Formula; Space group; System; Theory; Result
NiZrHfGeSi; Cm; -; r²SCAN; "D(E) averaged from about 0.4 eV below to about 0.4 eV above EF 0.481 states/eV per atom; enthalpy of mixing ΔH_mix from the C2/m end members Hf2NiGeSi and Zr2NiGeSi 1.394 meV/atom"
GaCoSc2; P4/mmm; Al(Co) defect, substituted fraction x = 1/8; r²SCAN; "D(E) averaged from about 0.4 eV below to about 0.4 eV above EF 0.419 states/eV per atom; electron spin polarization in an energy window around EF 20.29 %; net magnetic moment of the simulation cell (spin only) 5.95 Bohr magnetons; maximum local spin moment 1.560 Bohr magnetons"